Calculated properties

monoclinic HfO$_{2}$, complex of Hf-site Ti and Hf-site Lu (TiHf–LuHf), charge 0, spin 1/2, about C1 symmetry, nucleus: Hf with 7 O at 2.04 to 2.23 Å, 2.23 Å from the atom with the most spin | HSE06 (remark: hardly checked against measurements for such a metal; the isotropic part lacks core polarization) | ¹⁷⁷Hf Fermi contact hyperfine interaction: -14.2 MHz | axial part (A∥ − A$_{iso}$)/2 of the ¹⁷⁷Hf hyperfine tensor: -0.69 MHz
ordered Hf$_{0.5}$Zr$_{0.5}$O$_{2}$ [Pc], Hf-site W (WHf), polar orthorhombic phase, Hf and Zr in alternate (001) planes, charge -2, spin 1, about C1 symmetry, nucleus: Hf with 7 O at 2.06 to 2.24 Å, 3.29 Å from the atom with the most spin | DD-PBE0 on HSE06 geometries (remark: hardly checked against measurements for such a metal; this charge is never the stable one; the isotropic part lacks core polarization) | ¹⁷⁷Hf Fermi contact hyperfine interaction: 3.17 MHz | axial part (A∥ − A$_{iso}$)/2 of the ¹⁷⁷Hf hyperfine tensor: 0.36 MHz